C₃Si in No. 51 by SevenNet-l3i5 (machine-learned potential) (remark: doubtful: it relaxed to a cell whose proportions differ from the given one's by over 8%) -> volume 8.0 Å³/atom